{"formula": "a Ge vacancy near the interface of Al2O3 on Ge(001)", "case": "4.7 Å into the Ge from interface 1, the upper (001) face of Ge against Al2O3, at a site bonded to 4 Ge", "xc": "HISS", "remark": "one site in one model; includes a wider rearrangement of the stack; not converged with the cell's size; the same calculation in HSE06 missed its lab check", "effective correlation energy U (charge -3) [eV]": 0.38}
{"formula": "pristine AlN(10-10) surface", "case": "reaction Hf(NMe2)4 → Hf(NMe2)3* + NMe2* (dissociative adsorption), in-plane supercell area 0.93 nm²", "xc": "RPBE//r2SCAN+rVV10", "remark": "r2SCAN+rVV10 missed its lab check on barriers; a barrierless path may exist; a higher saddle may lie on the way; a lower path may exist; crowded by its periodic images; the saddle covers only a later part of the step; the saddle covers only part of the step", "reverse barrier [eV]": 0.17}
{"formula": "hydrogenated a-SiCN containing 21 atom % H (Si46N32C26H28 supercell)", "case": "reaction Si-H + HBr → Si-Br + H2 of one molecule with one Si-H bond, at one 1.49 Å bond picked for a low transition state, with the attacked Si bonded to 1 H and 3 C, and the leaving H to 1 Si, at the transition state", "xc": "r2SCAN+rVV10", "remark": "the glass is a bond-switching model", "Bader charge of the attacked Si [e]": 2.66, "Bader charge of the leaving H [e]": -0.29, "Bader charge of the molecule's Br [e]": -0.64, "Bader charge of the transferred H [e]": 0.16}
{"formula": "ZnTe (F-43m) with P on 3.12% of the Te sites (5.6×10²⁰ cm⁻³)", "case": "periodic array of neutral dopants, at the undoped r2SCAN+rVV10 lattice, no spin-orbit coupling", "xc": "TASK on r2SCAN geometries", "remark": "the same calculation in HSE06 missed its lab check", "computed change in the band gap (undoped host with as many holes in jellium) [eV]": 0.012, "rise of the absorption edge (undoped host with as many holes in jellium) [eV]": 0.293, "optical effective mass (undoped host with as many holes in jellium) [m_e]": 0.520, "unscreened plasma energy (undoped host with as many holes in jellium) [eV]": 1.21}
{"formula": "TiB2", "sg": "P6/mmm", "case": "F trapped at a vacancy of B", "xc": "RPBE on rescaled r2SCAN geometries", "remark": "not checked against measurements", "log10 of the vacancies per host atom needed to trap half of the F (100 °C)": -45.8, "log10 of the vacancies per host atom needed to trap half of the F (400 °C)": -25.5, "log10 of the vacancies per host atom needed to trap half of the F (800 °C)": -16.1}
{"formula": "clean GaN(10-10)", "case": "ordered monolayer of the carboxylic acid C7HF5O2 (R-COOH → RCOO* + H*, R = pentafluorophenyl, H* on a surface anion), 4.06 molecules/nm², 2 per cell", "xc": "optB88-vdW on rev-vdW-DF2 geometries", "remark": "this kind of calculation missed its lab check; such changes were mostly too negative", "change in work function on coating (the step in the vacuum level, with no band bending) [eV]": 0.44}
{"formula": "SiHBr3* dissociation to SiHBr2* + Br* over Si-terminated HfSi(210) (lattice constants b < c < a)", "xc": "r2SCAN+rVV10//rev-vdW-DF2", "remark": "the same calculation in rev-vdW-DF2 missed its lab check; the barrier may be too low, as DFT didn't follow the whole path; it probably has a faster way to split", "activation barrier from the adsorbed reactant [eV]": 0.10, "energy of the transition state relative to the gas-phase reactant [eV]": -1.96}
{"formula": "bare monoclinic ZrO2(-111)", "case": "O atom (bonded to C and Al, and to Zr of the surface) of intact adsorbed AlMe2(OiPr), coverage 0.75 per nm²", "xc": "PBEsol ΔSCF on r2SCAN+rVV10 geometries", "remark": "its lab check passed, but had no case like this", "core-level O 1s binding energy (from the vacuum level of the adsorbate-free surface, calibrated to one measured line) [eV]": 536.96, "core-level O 1s binding-energy shift (relative to the substrate's own line) [eV]": 1.62}